r2SCAN+U+rVV10 predicts that TlMoOI4 (C2) has a 6s orbital population per Tl atom (occupied states) of 2.0, a VBM-referenced center of mass of the occupied Tl 6s partial DOS of -4.16 eV, a 6p orbital population per Tl atom (occupied states) of 0.8, a VBM-referenced center of mass of the occupied Tl 6p partial DOS of -2.30 eV, a 4d orbital population per Mo atom (occupied states) of 4.2 and a VBM-referenced center of mass of the occupied Mo 4d partial DOS of -4.04 eV.
DFT (r2SCAN) predicts that the indium gallium germanide InGa₂Ge (R-3m, rhombohedral) has a 4p orbital population per Ga atom (occupied states) of 1.9, a DOS-weighted average of E − EF over occupied Ga 4p states of -3.83 eV, a 4s orbital population per Ge atom (occupied states) of 1.3, a DOS-weighted average of E − EF over occupied Ge 4s states of -8.35 eV, a 4p orbital population per Ge atom (occupied states) of 2.7 and a DOS-weighted average of E − EF over occupied Ge 4p states of -3.36 eV.
r2SCAN+rVV10 gives the yttrium platinum telluride Y₆PtTe₂ (P-62m, hexagonal) a 5p orbital population per Te atom (occupied states) of 4.4 and a DOS-weighted average of E − EF over occupied Te 5p states of -4.42 eV.
DFT (r2SCAN) predicts that intermetallic La₄MnGa₁₂ (Im-3m, cubic) has a 4s orbital population per Ga atom (occupied states) of 1.1, a DOS-weighted average of E − EF over occupied Ga 4s states of -5.86 eV, a 4p orbital population per Ga atom (occupied states) of 2.0 and a DOS-weighted average of E − EF over occupied Ga 4p states of -2.89 eV.